[r2SCAN meta-GGA] Ta5Ni in C2/m: states at the Fermi level = 0.80 per eV per atom
[r2SCAN+rVV10] Tl2Y2US6 in C2/m: net moment = 0.00 μB per atom
[r2SCAN+rVV10] GaHf2Te4 in C2/m: elastic constant (C44) = 26.3 GPa, elastic constant (C55) = 18.8 GPa, elastic constant (C66) = 20.4 GPa, elastic constant (C15) = -1.9 GPa, elastic constant (C25) = -2.6 GPa, elastic constant (C35) = -9.3 GPa
[r2SCAN meta-GGA] MnPt2Ga2 in Pmmn: field gradient Vzz (Mn) = 3.83 ×10²¹ V/m², field gradient's asymmetry (Mn) = 0.28, quadrupole coupling size (Mn) = 30.6 MHz, highest NQR line (Mn) = 9.03 MHz
[r2SCAN+rVV10] PdAu3I8 in C2/m: mean Bader charge (Pd) = 0.18 e, mean Bader charge (Au) = 0.13 e, mean Bader charge (I) = -0.07 e
[r2SCAN meta-GGA] YSc2PtGa3Ge2 in Amm2: field gradient Vzz (Ge) = -10.8 ×10²¹ V/m², field gradient's asymmetry (Ge) = 0.06, quadrupole coupling size (Ge) = 51.2 MHz, highest NQR line (Ge) = 8.53 MHz
[r2SCAN meta-GGA] BaNi4Si4 in I4/m: elastic constant (C11) = 143 GPa, elastic constant (C12) = 83.4 GPa, elastic constant (C13) = 110 GPa, elastic constant (C33) = 195 GPa, elastic constant (C44) = 48.0 GPa, elastic constant (C66) = 70.9 GPa
[r2SCAN meta-GGA] Pt4Cu7Au in P-3m1: unscreened plasma energy of free electrons = 6.81 eV, least unscreened plasma energy over polarisations = 4.66 eV, plasmonic quality −ε1/ε2 at 633 nm = 0.90, sunlight absorbed by an opaque piece = 27 %, daylight through a 10 nm film = 28 %, width of hyperbolic range = 0.00 eV
[r2SCAN meta-GGA] Rb2TcClF5 in I4mm: quadrupole coupling size (Tc) = 7.29 MHz, highest NQR line (Tc) = 1.22 MHz, field gradient Vzz (Cl) = 12.3 ×10²¹ V/m², field gradient's asymmetry (Cl) = 0.00, quadrupole coupling size (Cl) = 24.3 MHz, highest NQR line (Cl) = 12.2 MHz
[r2SCAN meta-GGA] HfZr2NiAg2Al3 in Amm2: absorption of a small sphere in water (400 to 700 nm) = 15 μm²/μm³, absorption of a small sphere in water (700 to 1350 nm) = 5.2 μm²/μm³
[r2SCAN+U] NiRhBO5 in P-1: states at the Fermi level = 0.25 per eV per atom
[r2SCAN meta-GGA] Ca3Mg7Ag2 in R-3m: states at the Fermi level per eV per atom of its element (Ca 3d) = 0.75, states at the Fermi level per eV per atom of its element (Ag 4d) = 0.028
[r2SCAN+U] Li3WF7 in R3m: volume = 11.8 Å³ per atom
[r2SCAN meta-GGA] Y3O4Br in Cmcm: field gradient Vzz (Br) = -8.22 ×10²¹ V/m², field gradient's asymmetry (Br) = 0.59, quadrupole coupling size (Br) = 61.3 MHz, highest NQR line (Br) = 32.4 MHz
[r2SCAN meta-GGA] Nb3Rh4Zn in Pmma: unscreened plasma energy of free electrons = 3.30 eV, lowest plasmon = 11.70 eV, plasmonic quality −ε1/ε2 at 633 nm = 0.01, sunlight absorbed by an opaque piece = 36 %, daylight through a 10 nm film = 15 %, width of hyperbolic range = 0.00 eV
[r2SCAN meta-GGA] Hf4Mn7Ge6 in Im-3m: plasma frequency = 2.31 eV, rms Fermi velocity = 2.50 ×10⁵ m/s, resistivity times mean free path = 25.3 ×10⁻¹⁶ Ω m², spin polarisation of current = 34 %